r2SCAN meta-GGA run on Ti3Sr2O8 (#59), temperature: 300 finished: largest principal value of the lattice thermal conductivity tensor at 300 K calculated with the r²SCAN functional = 6.12 W m-1 K-1, directionally averaged lattice thermal conductivity κ_l at 300 K for a monoisotopic composition (Peierls–Boltzmann equation, r2SCAN) = 4.52 W m-1 K-1, four-phonon contribution to the total scattering rate of heat-carrying phonons at 300 K (BTE, r2SCAN) = 7.7 %, Λ_50 at 300 K (phonon BTE, r2SCAN) = 6.2 nm, lattice thermal conductivity along the a axis at 300 K from the Boltzmann transport equation with r2SCAN = 3.32 W m-1 K-1, lattice thermal cond. κ_latt ∥ b (T = 300 K, r2SCAN, Boltzmann eq.) = 6.12 W m-1 K-1
r2SCAN+rVV10 run on SnHgAg2Se2S2 (#5) finished: volumetric mass density = 6.08 g cm⁻³, energy above the lowest-energy combination of other phases = 26 meV/atom, atomization energy per atom = 3.04 eV atom⁻¹
r2SCAN meta-GGA run on Nb2NiMg2O8(001) surface (#15) finished: specific surface energy = 1.2 J/m^2
r2SCANh run on Ti2Pr2O5S2 (#139) (remark: 4f levels left out) finished: calculated direct band gap = 1.93 eV, calculated E_g (with SOC) = 1.85 eV
r2SCAN+rVV10 run on SnSr2Se4 (#40) finished: K_0 = 32 GPa
r2SCAN meta-GGA run on Ti4CN (#14) finished: volumetric mass density = 4.74 g cm⁻³, energy above the lowest-energy combination of other phases = 0 meV/atom, atomization energy per atom = 6.29 eV atom⁻¹, DOS at E_F = 0.53 per eV per atom
r2SCAN+rVV10 run on SnTiTe4(041) surface (#36) (remark: may be polar) finished: specific surface energy = 0.3 J/m^2
r2SCAN meta-GGA run on AlTi2Si3 (#38) finished: phonon-limited resistivity at 300 K along the most conductive direction (r2SCAN, with any spin-orbit correction) = 12.99 uOhm cm